Calculated properties

compound & space group & case & theory & remark & result \\
\hline
LaPd$_{2}$Ga & R-3m & (11-20) surface plane, 8.8 Å film & HSE06 & - & theoretical VBM–CBM gap 0.00 eV \\
Rb$_{2}$AgNbS$_{4}$ & - & (010) thin film, about 14 Å thick, with Se for the outermost S & HSE06 & - & theoretical minimum direct band gap 2.360 eV \\
MgBe$_{3}$Cd$_{2}$Se$_{6}$ & P1 & - & SevenNet-l3i5 (machine-learned potential) & - & modulus of rigidity (Hill average) 22.08 GPa; aggregate Young's modulus Y (VRH) 58.32 GPa; highest zone-center phonon frequency of the computed cell 509.6 cm^-1; E$_{mix}$ (ref. Be$_{2}$CdSe$_{3}$ and Mg$_{2}$CdSe$_{3}$, both Cc) 17.31 meV atom⁻¹; VRH Poisson's ratio 0.321; polycrystalline P-wave velocity 4.269 km s⁻¹ \\
lacroixite (NaAlPO4F) & - & neutral fluorine vacancy (VF), 48 atoms/cell & HSE06 & - & average outward relaxation of the first-neighbor shell around the defect -0.055 Å; maximum host-atom displacement Δr$_{max}$ 0.077 Å \\
RuRh2Pd & R-3m & (10-10) surface, 7.7 Å film & PBEsol & - & vacuum work function 4.93 eV \\
BaIrGeO6 & P312 & - & r2SCAN & not the ground state; doubtful & magnetic moment per atom 0.33 μ_B/atom \\
Cu5Au3In & Imm2 & - & r2SCAN & - & average distance from Au to its 12 nearest neighbors 2.762 Å \\
Zr$_{2}$Ti$_{2}$CN$_{3}$ & R3m & (11-20) surface plane, 6.3 Å film & r2SCAN & - & theoretical VBM–CBM gap 0.00 eV \\
MgCd$_{6}$ZnSe$_{8}$ & I-4m2 & neutral $\mathrm{H_{i}}$, 32-atom cell, from the pure elements & vdW-DF3-opt2 & doubtful: it includes the strain energy of another functional's geometry & ΔE$_{f}$ 1.53 eV \\
PdAu$_{6}$Sn & P-6m2 & $\mathrm{Al_{Sn}}$, 1 in 6 & r2SCAN & - & substitution energy E$_{sub}$ -0.84 eV \\
Sc$_{3}$Pd$_{2}$Zn$_{7}$ & C2/m & neutral $\mathrm{V_{Sc}}$ (15-fold site), 36-atom cell & PBEsol & - & mean density of states in a window of roughly ±0.4 eV centred on E$_{F}$ 0.661 states/eV per atom \\
PbCd$_{3}$Se$_{2}$Te$_{2}$ & Cm & - & vdW-DF3-opt1 & - & theoretical maximum bandgap in the neighbourhood of the Fermi energy 0.801 eV; theoretical E$_{gap}$ (HOMO-LUMO) 0.801 eV \\
Mo$_{4}$RuRh$_{7}$Co$_{4}$ & Fmm2 & - & PET-OMat-S (machine-learned potential) & - & K$_{0}$ 240 GPa \\
AgSn$_{4}$ & P4/nbm & (1 0 1) surface plane, 8.8 Å film & LDA & - & vacuum work function 4.33 eV \\
NiCu$_{5}$ & P-3m1 & (10-10) surface plane, 6.5 Å film & PBEsol+DMFT & - & largest local d moment surviving at long times in the paramagnet 0.357 μB; largest equal-time local magnetic moment of any d shell 0.999 μB; mass enhancement factor 1.687 \\
VWCr$_{2}$ & P4/mmm & $\mathrm{Mo_{W}}$, 1 in 8 & PET-OMat-S (machine-learned potential) & - & substitution energy E$_{sub}$ 0.05 eV \\